Compound & Space group & Method & Bulk modulus K [GPa] \\
\hline
orthorhombic P$_{2}$S$_{3}$ & #31 & r2SCAN+rVV10 & 18 \\